1. monoclinic Cs2Li2ThTe4 (No. 12), at 300 K: r²SCAN+rVV10 a-axis lattice thermal conductivity 1.1 W m-1 K-1, b-axis lattice thermal conductivity 1.6 W m-1 K-1, κL along c 0.92 W m-1 K-1
2. hexagonal Er(OH)3 (No. 176): DFT (r2SCAN) upper limit of the phonon spectrum 3804 cm⁻¹, highest longitudinal-optic mode frequency at the Brillouin zone centre 3804 cm⁻¹, average phonon frequency 889 cm⁻¹, Debye characteristic temperature from the first moment of the phonon spectrum 1706 K, maximum phonon gap 2930 cm⁻¹, zero-point vibrational energy 165.3 meV/atom
3. Li3GdSb2 (P-3m1), at 300 K: DFT (r2SCAN) a-axis lattice thermal conductivity 5.0 W m-1 K-1, b-axis lattice thermal conductivity 5.0 W m-1 K-1, κL along c 4.8 W m-1 K-1
4. orthorhombic Nb2SbO7F (No. 65), electrons: HSE06+SOC maximum power factor per unit relaxation time (PF/τ) at 300 K 16 ×10¹⁰ W/(m K² s), maximum power factor per unit relaxation time (PF/τ) at 600 K 39 ×10¹⁰ W/(m K² s), maximum power factor per unit relaxation time (PF/τ) at 900 K 60 ×10¹⁰ W/(m K² s)
5. triclinic Ba6Nb2O11 (No. 1): DFT (r2SCAN) (remark: without LO-TO splitting) highest Γ-point phonon frequency 753 cm⁻¹
6. triclinic CuZn2(AsO4)2 (No. 2), at 600 K: DFT (r2SCAN) lattice thermal conductivity along the a axis within a single 100 nm grain 3.0 W m-1 K-1, intragranular κ_lat along the b axis (grain size 100 nm) 2.4 W m-1 K-1, lattice thermal conductivity κL of an individual 100 nm crystallite along the c axis 2.0 W m-1 K-1
7. MgHgSe2 (Pmn21), at 300 K: r²SCAN+rVV10 a-axis lattice thermal conductivity 1.1 W m-1 K-1, b-axis lattice thermal conductivity 0.43 W m-1 K-1, κL along c 0.70 W m-1 K-1
8. trigonal Mg2Ga2Se4S (No. 164), at 600 K: r²SCAN+rVV10 phonon thermal conductivity 2.2 W m-1 K-1, isotopically pure lattice thermal conductivity 2.2 W m-1 K-1, κL at 100 nm grain size 1.8 W m-1 K-1, lattice component of thermal diffusivity 1.2 mm²/s, CV 1.81 MJ/(m³ K), heat-capacity-weighted phonon–phonon linewidth in per cent of frequency 6.0
9. orthorhombic Na4BaCl6 (No. 63): r²SCAN+rVV10 average phonon frequency of the Na atoms 161 cm⁻¹, average phonon frequency of the Ba atoms 86 cm⁻¹, average phonon frequency of the Cl atoms 143 cm⁻¹
10. Na3Ca3GaP4 (P63mc): DFT (r2SCAN) upper limit of the phonon spectrum 359 cm⁻¹, highest longitudinal-optic mode frequency at the Brillouin zone centre 359 cm⁻¹, average phonon frequency 185 cm⁻¹, Debye characteristic temperature from the first moment of the phonon spectrum 355 K, maximum phonon gap 0 cm⁻¹, zero-point vibrational energy 34.4 meV/atom
11. orthorhombic Rb2MnO3 (No. 63), at 300 K: r²SCAN+U frequency ω at which the normalized cumulative κL reaches 50% 204 cm⁻¹, frequency ω at which the normalized cumulative κL reaches 90% 505 cm⁻¹
12. monoclinic ZrV2Se4 (No. 8), at 600 K: DFT (r2SCAN) cutoff frequency for 50% of the phonon heat transport in 100 nm grains 63 cm⁻¹, cutoff frequency for 90% of the phonon heat transport in 100 nm grains 134 cm⁻¹